Computed values

When the (11-3) surface of Sr2GdMoO6 (P21/c) is calculated with DFT (r2SCAN), the ionization potential is 3.34 eV. When a (130) slab of BiMg2VO6 (Cmcm) is calculated with DFT (r2SCAN), the ionization potential is 5.80 eV. When a (111) slab of Cs3GeSe3 (C2/c) is calculated with r2SCAN+rVV10, the ionization potential is 2.91 eV. We ran DFT (r2SCAN) on the (110) surface of Mn2ScO4 (Imma) and found that its ionization potential is 4.21 eV. We ran r2SCAN+rVV10 on a (100) slab of Sb2TeS2 (Pnma) and found that its ionization potential is 5.45 eV. When the (100) surface of CaAlSiO4F (C2/c) is calculated with DFT (r2SCAN), the ionization potential is 6.83 eV. When the (110) surface of ZnHfN2 (Pna21) is calculated with DFT (r2SCAN), the ionization potential is 4.55 eV. We ran r2SCAN+U+rVV10 on a (11-1) slab of potassium hexachloromolybdate(III) (K3MoCl6) (P21/c) and found that its ionization potential is 5.41 eV. We ran DFT (r2SCAN) on a (100) slab of jeppeite (potassium hexatitanate) (C2/m) and found that its ionization potential is 6.03 eV. When a (01-11) slab of hexagonal lanthana is calculated with DFT (r2SCAN), the ionization potential is 5.01 eV. We ran DFT (r2SCAN) on a (010) slab of clinopyroxene zinc metasilicate and found that its ionization potential is 7.37 eV. We ran r2SCAN+rVV10 on a (001) slab of Cd2Si2BiP3 (C2) and found that its ionization potential is 4.46 eV. When the (100) surface of Sr2Bi2Se5 (Pnma) is calculated with r2SCAN+rVV10, the ionization potential is 5.62 eV. We ran DFT (r2SCAN) on a (100) slab of spinel magnesium orthosilicate and found that its ionization potential is 7.72 eV. When the (0001) surface of SnSb2Te4 (R-3m) is calculated with r2SCAN+rVV10, the ionization potential is 5.07 eV. We ran r2SCAN+rVV10 on a (100) slab of SiC6P2H18Cl4 (P21/c) and found that its ionization potential is 6.26 eV. When a (001) slab of Cs3Ca2Br7 (I4/mmm) is calculated with DFT (r2SCAN), the ionization potential is 6.22 eV. We ran r2SCAN+rVV10 on a (110) slab of silicon diselenide (SiSe2) (Ibam) and found that its ionization potential is 5.90 eV. When a (10-12) slab of Y2ScN3 (P-3m1) is calculated with DFT (r2SCAN), the ionization potential is 3.36 eV. When a (100) slab of Cu2ZnSiSe2S2 (C2) is calculated with DFT (r2SCAN), the ionization potential is 4.87 eV. We ran DFT (r2SCAN) on a (10-1) slab of two-layer pseudowollastonite (calcium metasilicate) and found that its ionization potential is 7.08 eV. We ran DFT (r2SCAN) on a (110) slab of Tl2HgSiTe4 (I-42m) and found that its ionization potential is 4.62 eV. When a (100) slab of Ti3SnO8 (Cmmm) is calculated with DFT (r2SCAN), the ionization potential is 7.67 eV. We ran r2SCAN+rVV10 on a (100) slab of CsEuAsTe3 (P21/c) and found that its ionization potential is 2.53 eV.